At the r2SCAN level, glassy HfSiLuAlOx (Hf:Si:Lu:Al = 50:23:14:13) (remark: a learned potential made the glass) shows a static dielectric constant of 12.117.